Computed values

## monoclinic ZrO2 (P21/c), N on O's site next to Nb on Zr's site, charge +1, spin 1/2, on the O site with 3 Zr at a mean 2.09 Å, about C1 symmetry, nucleus: Nb with 6 O at 1.91 to 2.23 Å and 1 N at 2.02 Å, part of the defect, 2.02 Å from the atom with the most spin
DD-PBE0 on HSE06 geometries results
remark: transition-metal guests' couplings missed their lab check; this charge is never the stable one
isotropic ⁹³Nb hyperfine coupling a: -44.9 MHz
axial ⁹³Nb hyperfine coupling b (A∥ = a + 2b): -2.83 MHz